tetragonal ZrAl2Ga (P4/mmm), on the lattice of ZrZn2Ga by r²SCAN => computed Eg 0.00 eV
tetragonal YTaSb (P4/nmm), on the lattice of YHfSb by r²SCAN => ρ(300 K) 36.4 μΩ-cm
tetragonal SrZnGeS4 (I-4) by vdW-DF-cx => formation energy -1.18 eV per atom
Ag4Au2TaNbSe4S4 (Pmm2) by r²SCAN => directional harmonic mean hole mass ⟨1/mh*⟩⁻¹ 0.625 mₑ, highest Γ-point phonon frequency of the simulation cell 384.8 cm^-1, energy relative to the composition-weighted average of Ag4Au2TaNbS8 and Ag4Au2TaNbSe8 in their P-4m2 forms -3.700 meV/atom